DD-RSH-CAM gives Ag on the Sn site in rutile SnO₂ (P4₂/mnm, no. 136) an emission width at 300 K (electron capture at charge 0) of 0.69 eV.
DD-RSH-CAM gives Li on the Y site in cubic Y₂O₃ (Wyckoff 8a site, 6-fold coordinated by O, mean neighbour distance 2.28 Å) an emission width at 300 K (electron capture at charge -1) of 0.72 eV.
DD-RSH-CAM predicts that vanadium on the Ti site in anatase TiO₂ (remark: this method missed its lab check on levels) has an emission width at 300 K (electron capture at charge +1) of 0.76 eV.
DD-RSH-CAM gives Cu on Si's site in 4H-SiC (P63mc) (on the 2b site with 4 C neighbours at a mean 1.89 Å) (remark: this method missed its lab check on levels) an emission width at 300 K (hole capture at charge -2) of 0.41 eV.
DD-RSH-CAM gives Cr in an interstitial position in α-Si₃N₄ (P31c, no. 159) (remark: a lower state may be missing; this method missed its lab check on levels) an emission width at 300 K (electron capture at charge +2) of 0.71 eV.
hybrid DFT (HSE06) gives Ru on the Al site in AlSb (F4̄3m, no. 216) (remark: a charge may not be stable) an emission width at 300 K (hole capture at charge -1) of 0.23 eV.
DD-RSH-CAM predicts that Ru in an interstitial position in cubic CaF₂ (remark: a lower state may be missing; this method missed its lab check on levels) has an emission width at 300 K (hole capture at charge +1) of 0.93 eV.
DD-RSH-CAM predicts that P on the Se site in wurtzite CdSe (remark: a lower state may be missing; a charge may not be stable; this method missed its lab check on levels) has an emission width at 300 K (electron capture at charge 0) of 0.34 eV.
hybrid DFT (HSE06) gives C on the N site in Al₃YN₄ (Cm, no. 8) (ordered alloy, 2a site coordinated by 2 Al and 2 Y at an average distance of 1.99 Å) (remark: not checked against measurements) an emission width at 300 K (hole capture at charge -1) of 0.50 eV.
DD-RSH-CAM gives Ga on Ge's site in alpha-quartz GeO2 (P3121) (remark: this method missed its lab check on levels) an emission width at 300 K (electron capture at charge 0) of 0.83 eV.
DD-RSH-CAM predicts that Co on the Pb site in tetragonal TiPbO₃ (remark: this method missed its lab check on levels) has an emission width at 300 K (hole capture at charge -1) of 0.73 eV.
DD-RSH-CAM gives Fe in an interstitial position in C (Fd3̄m, no. 227) (remark: a lower state may be missing; this method missed its lab check on levels) an emission width at 300 K (electron capture at charge +1) of 0.25 eV.
hybrid DFT (HSE06) predicts that Fe on the Mg site in rutile MgF₂ (remark: this method missed its lab check on levels) has an emission width at 300 K (electron capture at charge +1) of 0.88 eV.
hybrid DFT (HSE06) gives interstitial Cr in zinc-blende CdS (F-43m) (remark: a lower state may be missing; this method missed its lab check on levels) an emission width at 300 K (hole capture at charge +1) of 0.41 eV.
DD-RSH-CAM gives Co on the Ti site in tetragonal perovskite TiBaO₃ (remark: the perfect host is probably unstable at 0 K; this method missed its lab check on levels) an emission width at 300 K (electron capture at charge -1) of 0.82 eV.
hybrid DFT (HSE06) gives Ta in an interstitial position in 2H-MoS₂ (P6₃/mmc, no. 194) (remark: a lower state may be missing; this method missed its lab check on levels) an emission width at 300 K (hole capture at charge +1) of 0.18 eV.